Calculated properties

Ir(111) clean surface, reaction TaCl5 → TaCl4* + Cl* (dissociative adsorption), A = 1.02 nm² per surface cell / r2SCAN+rVV10 / net charge of the reacting Ir atom from Bader analysis of the transition state: 0.13 e / net charge of the reacting Ta atom from Bader analysis of the transition state: 2.19 e / net charge of the reacting Cl atom from Bader analysis of the transition state: -0.45 e